DFT results

Within r²SCAN+SOC, the point defect Ta_Cu in Cu3 Sn1 [#194] (on 1 of 18 sublattice sites) (remark: doubtful) is found to have a substitution energy of 1.28 eV.

Within optB88-vdW, the (100) face of Cu2 Y3 [#65] (t_film = 4.4 Å) (remark: doubtful: it includes the strain energy of another functional's geometry) is found to have a surface energy of 1.35 J/m2.

Within DFT (r2SCAN), ZnCd3Hg6S2Te8 [Cm] is found to have a density of 6.845 g/cm³, a mean distance to the nearest neighbour of 2.709 Å, a lattice constant a of 36.93 Å, a lattice constant b of 4.523 Å, a lattice constant c of 7.836 Å and a β of the conventional cell of 94.07 °.

The (100) face of Cs1 F5 Rb4 [#12] (t_film = 17.4 Å) was studied in hybrid DFT (HSE06), where its calculated band gap equals 5.42 eV.

Within MACE-MPA-0 (machine-learned potential), the (010) face of Au7 Ga2 Zn2 [#44] (t_film = 6.2 Å) is found to have a surface energy of 0.49 J/m2.

Within PET-MAD-S 1.6+D3(BJ) (machine-learned potential), a neutral Se vacancy in Cd2GeSe4 [I-42m] (35-atom cell, from the pure elements) is found to have a formation energy of 2.02 eV.

Within DFT (r2SCAN), the neutral point defect Mnᵢ in Cs2 H6 Li1 Mn1 [#147] (30-site supercell, all Δμ = 0 relative to the elemental phases) is found to have a formation energy of 2.10 eV.

Within vdW-DF2, the point defect Nb_V (site 2 of 3) in Pd1 V5 [#12] (on 1 of 20 sublattice sites) is found to have a density of states within about 0.4 eV of the Fermi level of 1.105 states/eV per atom.